Computed values

Ag3MnF6 (C2/m, monoclinic) | r2SCAN+U | E_f: -1.8 eV/atom
GdBiThO2 (Cmcm) | r2SCAN | E_f: -2.9 eV/atom
Mg2TcH7 (I4/mmm) | r2SCAN | E_f: 0.1 eV/atom
Fe(OH)Br (C2/m, monoclinic) | r2SCAN+U+rVV10 | E_f: -1.1 eV/atom
ScTiZn2 (Fm-3m, cubic) | PBE | E_f: -0.2 eV/atom
Pr2MgO4 (Cmce, orthorhombic) | r2SCAN | E_f: -3.4 eV/atom
α-zirconium (P6_3/mmc, hexagonal) | PBE | E_f: 0.0 eV/atom
thorium nitride chloride (P4/nmm, tetragonal) | HSE06+D3 | E_f: -2.4 eV/atom
ScMnCo4 (F-43m, cubic) | PBE | E_f: -0.2 eV/atom
CdZn6Al (P-6m2, hexagonal) | r2SCAN | E_f: 0.1 eV/atom
RbFeS2 (C2/c, monoclinic) | PBE | E_f: -0.9 eV/atom
CrFeB8 (P2_1, monoclinic) | PBE | E_f: -0.2 eV/atom
RbInGa2 (Imm2, orthorhombic) | r2SCAN | E_f: -0.2 eV/atom
Cu3BrCl2 (Imm2, orthorhombic) | r2SCAN+rVV10 | E_f: -0.5 eV/atom
ordered Cs0.75Li0.25Pb (Cmcm, orthorhombic) | PBE | E_f: -0.2 eV/atom
PrMgNi4H4 (Pmn2_1, orthorhombic) | r2SCAN | E_f: -0.3 eV/atom